Crystal, Symmetry, System, Functional, Result
ZrNbC2, R-3m, "Mn incorporated on the Nb sublattice (MnNb), 1 of 7 replaced", PBEsol, length of lattice vector a 3.200 angstrom; c lattice constant 15.70 angstrom; mean dopant–neighbour distance over the 6 closest atoms 2.189 angstrom; per-atom volume change ΔV/V_0 -1.232 %
Ni2Al5, C2/m, "(100) surface, 8.9 Å film", PBEsol, mean nearest-neighbour distance 2.426 angstrom; extent of the slab's atomic coordinates along the surface normal 7.779 angstrom; shortest interatomic distance 2.360 angstrom